Calculated properties

r2SCAN+rVV10 run on clean (001) surface of silicon with 2×1 periodicity, reaction PH3(g) → PH2* + H* (dissociative adsorption; PH2 goes to the Si atom and H to the Sn atom) at the two atoms of one dimer (bare Si and bare Sn), 2.36 nm² cell finished: transition-state interatomic distance of the P–Si bond made in the reaction = 2.27 Å, transition-state interatomic distance of the H–Sn bond made in the reaction = 2.04 Å, transition-state interatomic distance of the P–H bond broken in the reaction = 1.71 Å, lower bound on the imaginary frequency of the transition state = 845 1/cm
r2SCAN+rVV10 run on clean (001) surface of silicon with 2×1 periodicity, reaction PH2C(CH3)3(g) → PHC(CH3)3* + H* (dissociative adsorption) at neighbouring atoms of two dimers in one row (bare Si and bare Si), 2.36 nm² cell finished: transition-state interatomic distance of the P–Si bond made in the reaction = 2.26 Å, transition-state interatomic distance of the H–Si bond made in the reaction = 1.80 Å, transition-state interatomic distance of the P–H bond broken in the reaction = 1.78 Å, lower bound on the imaginary frequency of the transition state = 892 1/cm
r2SCAN+rVV10 run on clean Si0.5Ge0.5(001) surface with (2×1) periodicity, reaction PH3(g) → PH2* + H* (dissociative adsorption) at the two atoms of one dimer (bare Si and bare Si), 2.46 nm² cell (remark: one random arrangement of the alloy) finished: transition-state interatomic distance of the P–Si bond made in the reaction = 2.28 Å, transition-state interatomic distance of the H–Si bond made in the reaction = 2.04 Å, transition-state interatomic distance of the P–H bond broken in the reaction = 1.57 Å, lower bound on the imaginary frequency of the transition state = 907 1/cm
r2SCAN+rVV10 run on clean (001) surface of silicon with 2×1 periodicity, reaction PH3(g) → PH2* + H* (dissociative adsorption; PH2 goes to the Si atom and H to the Ga atom) at the two atoms of one dimer (bare Si and bare Ga), 2.36 nm² cell finished: transition-state interatomic distance of the P–Si bond made in the reaction = 2.27 Å, transition-state interatomic distance of the H–Ga bond made in the reaction = 1.91 Å, transition-state interatomic distance of the P–H bond broken in the reaction = 1.69 Å, lower bound on the imaginary frequency of the transition state = 551 1/cm